Computed values

At the DFT (PBEsol) level, a (11-20)-oriented γ-molybdenum monocarbide surface [No. 187] (thickness t = 7.2 Å) shows a surface energy of 3.74 J/m2. According to r2SCAN+D3(BJ), ordered MoS1.5Se0.5 [No. 6] has a volume of 18.5 Å³/atom.